DFT results

We ran PBE0-D3(BJ)//ωB97X-D3(BJ) on the gas-phase ionizing electron–AlCl2(OSiH3) collision yielding AlCl2 + SiH3O⁺ + 2e (fragment ion rearranged) (remark: not checked against measurements) and found that its thermodynamic energy threshold E_thr at 0 K is 11.70 eV.
When a Ga atom (bonded to 4 O; 2.76 Å from the defect) at interstitial H (charge -1; as H on metal; nearest metals Zn at 1.8 Å, Zn at 2.0 Å, Ga at 2.0 Å, Ga at 2.8 Å and Zn at 3.1 Å) in non-crystalline InGaZnO4 formed by cooling at 3 kelvin per picosecond is calculated with LAK on r²SCAN geometries (remark: such values missed their lab check; a learned potential made the glass; usually not the lowest form at this charge; the sign means little, as η is near 1), the nuclear quadrupole coupling constant C_Q of ⁷¹Ga is 24.3 MHz.
When the gas-phase silylation Cu(P(CH3)3)(acac) + SiH4 → Cu(P(CH3)3)(SiH3) + Hacac (Hacac: acetylacetone (enol), acac: acetylacetonate) is calculated with transition-state theory with Eckart tunneling on r²SCAN-D4//ωB97X-D3(BJ) (remark: not checked against measurements), the decadic logarithm of the reaction rate constant in cm³ per molecule per second at 100 °C in the high-pressure limit is -26.4, the decadic logarithm of the reaction rate constant in cm³ per molecule per second at 200 °C in the high-pressure limit is -23.6, the decadic logarithm of the reaction rate constant in cm³ per molecule per second at 300 °C in the high-pressure limit is -21.8 and the decadic logarithm of the reaction rate constant in cm³ per molecule per second at 400 °C in the high-pressure limit is -20.5.
When Al3Zr4 (P6/mmm) (DFT-r2SCAN optimised crystal structure) is calculated with PBEsol + Boltzmann transport with a constant relaxation time (remark: the same calculation in r2SCAN missed its lab check on Hall coefficients for a constant mean free path; may not be converged), the low-field Hall coefficient R_0 for H ∥ a at T = 295 K is 2.07 ×10⁻¹⁰ m³/C, the low-field ordinary Hall coefficient R_H at 295 K for B ∥ c is 8.19 ×10⁻¹⁰ m³/C and the ordinary ⟨R_H⟩ (295 K, B → 0, orientation average) is 4.11 ×10⁻¹⁰ m³/C.
We ran ωB97X-D3(BJ) on gaseous SnOCl2 (name: dichlorooxotin) and found that its ω_harm (mode 1 of 6, numbered by increasing wavenumber) is 124 cm-1, its ω_harm (mode 2 of 6, numbered by increasing wavenumber) is 140 cm-1, its ω_harm (mode 3 of 6, numbered by increasing wavenumber) is 148 cm-1, its ω_harm (mode 4 of 6, numbered by increasing wavenumber) is 402 cm-1, its ω_harm (mode 5 of 6, numbered by increasing wavenumber) is 404 cm-1 and its ω_harm (mode 6 of 6, numbered by increasing wavenumber) is 865 cm-1.
We ran DFT-PBEsol on monoclinic ZrO2 (P21/c) alloyed with Ge at 6.25% of the metal sites (in-plane lattice fixed to the polar phase's (001) plane at 0% biaxial strain, most stable orientation of this phase, one Zr30Ge2O64 special quasirandom structure) (remark: not checked against measurements) and found that its pseudocubic lattice parameter, shortest axis is 5.033 Å, its intermediate pseudocubic lattice parameter is 5.274 Å and its longest pseudocubic lattice constant is 5.279 Å.
We ran LAK on r²SCAN geometries on an O atom (bonded to 1 In, 1 Ga and 1 Zn; 2.43 Å from the defect) at interstitial H (charge -1; as a hydroxyl; nearest metals In at 2.6 Å, In at 2.7 Å, Zn at 2.8 Å, Ga at 2.8 Å and Zn at 3.2 Å) in amorphous In-Ga-Zn-O (In:Ga:Zn = 2:1:1) (remark: such values missed their lab check; a learned potential made the glass; it may ionize in a larger cell; metals trap two of the electrons, and in HSE06 such forms are almost never as stable as charge +1) and found that its ¹⁷O NMR quadrupolar coupling parameter C_Q is 4.84 MHz.
We ran harmonic transition-state theory on optB88-vdW//rev-vdW-DF2 on the reaction Co(CH2CHCH2)(CO)3* + H* → Co(CO)3* + CH3CHCH2* on Co/Si-terminated CoSi(100) (remark: the same calculation in rev-vdW-DF2 missed its lab check on barriers; the saddle is only one stage's, and another may be higher; DFT didn't follow the whole path) and found that its base-10 logarithm of the per-site forward rate constant in s⁻¹ at 200 °C and unit coverages is 5.7, its base-10 logarithm of the per-site forward rate constant in s⁻¹ at 300 °C and unit coverages is 7.2, its base-10 logarithm of the per-site forward rate constant in s⁻¹ at 400 °C and unit coverages is 8.2 and its base-10 logarithm of the per-site reverse rate constant in s⁻¹ at 300 °C and unit coverages is -9.3.
When a C atom (in C2H4O2; bonded to 3 H and C) of reacted acetic acid (inserted into a surface Ge-Si bond) on (OH + H)/Si0.5Ge0.5(100) (Si–OH and Ge–H on each dimer, alternate sides of the row) (adsorption density 0.82 nm⁻²) is calculated with r²SCAN ΔSCF on r²SCAN+rVV10 geometries (remark: one random arrangement of the alloy; other products may be lower), the C 1s binding energy (referenced to the vacuum level of the adsorbate-free surface, calibrated to one measured line) is 289.39 eV.
We ran r²SCAN+rVV10 on the reaction O-H* + AlCl3 → O-AlCl2* + HCl (first ligand exchange) on (OH + H)/Si(100)-(2×1) at one pair per dimer with all OH along the same edge of the row (cell area 1.18 nm²) (remark: not checked against measurements) and found that its adsorption energy prior to reaction (negative values indicate binding) is -2.03 eV, its net energy change from isolated reactants to isolated products is -1.10 eV, its reaction energy ΔE from non-interacting reactants to adsorbed products, desorption not included is -1.63 eV and its desorption energy of the gaseous byproduct is 0.52 eV.
When the reaction O-[C4H12NSi]* + Hf(OtBu)4 → O-Hf(OtBu)3* + [C4H12NSi]OtBu (Hf(OtBu)4 = tetrakis(tert-butoxo)hafnium) at a full inhibitor layer of bis(dimethylamino)dimethylsilane (bound by SiMe2(NMe2)2 + H* → SiC4H12N* + C2H7N; 2.1 per nm²) on amorphous SiO2 with 4.1 OH per nm² (1.45 nm² cell) is calculated with r²SCAN+rVV10 (remark: one patch of a glass that a learned potential made; the slab has a lower form), the Bader charge of the reacting Si atom at the transition state is 3.08 e and the Bader charge of the reacting Hf atom at the transition state is 2.65 e.
We ran r²SCAN+rVV10 on Zn and Si co-doped wurtzite Al0.67Sc0.33N (4.17% and 4.17% of cation sites, respectively) (fully relaxed, single Al28Sc16Si2Zn2N48 SQS) and found that its longitudinal wave velocity along the c axis at constant electric displacement is 8.64 km s⁻¹.
When SiH3 adsorbed on Si-terminated NbSi2(10-12) is calculated with rev-vdW-DF2, the sum of net atomic Bader charges over the adsorbate is -0.17 e, the adsorption-induced work function change at a coverage of one adsorbate per 1.53 nm² is -0.16 eV and the top harmonic vibrational frequency of the adsorbed species is 2159 cm-1.
We ran DLPNO-CCSD(T)/CBS//B3LYP-D4 plus ωB97M-V/SMD solvation on hydrolytic cleavage of the silicon–tin bond of the SiGeSn model compound SiH2(OH)-SnH3 by H2O in an aqueous medium (extra explicit H2O: 3, medium: pure water, mechanism: direct with no adduct) (remark: this method missed its lab check) and found that its Gibbs energy of activation at 25 °C taken as the largest increase from the reactants or any preceding minimum is 65.3 kJ/mol and its log10(k_Eyring/s⁻¹) per bond at 25 °C in pure water is 1.4.
When HCOOH on the bare copper (111) surface (molecular adsorption, coverage 1.14 nm⁻²) is calculated with rev-vdW-DF2 (remark: the same calculation in r2SCAN+rVV10 missed its lab check), the E_ad (negative values indicate attraction to the surface) is -0.43 eV.
When LaIr2 (Fd-3m) (r2SCAN structure) is calculated with LAK, the ballistic conductance per unit area across the (001) plane is 0.243 ×10¹⁵ S/m², the ballistic conductance per unit area across the (110) plane is 0.224 ×10¹⁵ S/m² and the ballistic conductance per unit area across the (111) plane is 0.224 ×10¹⁵ S/m².
We ran r²SCAN-D4/SMD//B3LYP-D4 on H2O2 + GeH2F(GeH3) → H2O + GeH2F(OGeH3) (in water) (1 M undissociated species in pure water, implicit solvent only) (remark: checked against only a few measurements) and found that its free-energy change ΔG from reactants to products at 25 °C is -361.1 kJ/mol.
When Ge-Si bond rupture by the OH⁻ anion in aqueous media for the native-oxide-capped SiGe cluster model Ge(OSiH3)(SiH3)2-SiH3 (3 additional explicit H₂O, etchant at 1 mol L⁻¹, associative reaction path) is calculated with ωB97M-V/SMD//B3LYP-D4 (remark: this method missed its lab check; no saddle was found, so a constrained structure stands in for it), the electronic energy change from the isolated reactants to transition state 2 (Ge-Si bond dissociation) is 39.0 kJ/mol.
We ran RPBE//rev-vdW-DF2 on surface decomposition of H2O* to OH* + H* on the Si termination of TiSi2(111) in the C54 phase (remark: not checked against measurements) and found that its reaction energy for separately adsorbed reactants and products is -0.62 eV.
When a neutral F atom interacting with a neutral Xe atom in vacuum (lowest electronic state found, interaction energy divided by the bare nuclear Coulomb repulsion) is calculated with scalar-relativistic r²SCAN (remark: not checked against measurements), the screening function at r = 0.5 Å is 0.0679, the screening function at r = 0.6 Å is 0.0468, the screening function at r = 0.7 Å is 0.0336, the screening function at r = 0.8 Å is 0.0242, the screening function at r = 0.9 Å is 0.0169 and the screening function at r = 1 Å is 0.0114.
When the gas-phase dissociative electron attachment e⁻ + InMe(iPr) → InMe⁻ + iPr is calculated with ωB97M-V//ωB97X-D3(BJ) (remark: not checked against measurements), the thermodynamic energy threshold E_thr at 0 K is 0.60 eV.
We ran r²SCAN+rVV10 on an adatom of Ti on free-standing monolayer 1T-PtSe2 (remark: the same atoms are lower as another defect; not checked against measurements) and found that its neutral-defect formation energy with μ_Ti from hcp Ti is -0.13 eV.
When gaseous HfCl(NMe2)2 (name: chlorobis(dimethylamido)hafnium) is calculated with ωB97M-V//ωB97X-D3(BJ) (remark: not checked against measurements), the vertical IP is 6.15 eV, the ionization energy (adiabatic) is 5.97 eV, the E(neutral) − E(anion) with both at the neutral equilibrium geometry is 0.33 eV, the AEA is 0.46 eV and the vertical detachment energy of the anion is 0.61 eV.
We ran r²SCAN+rVV10 on Fe replacing In (Fe_In) in ordered In0.75Al0.25As (P-43m) (ordered alloy) and found that its r_min(Fe–As), charge state q = 0 is 2.43 Å, its Fe off-site displacement, q = 0 is 0.01 Å, its r_min(Fe–As), charge state q = -1 is 2.44 Å and its Fe off-site displacement, q = -1 is 0.01 Å.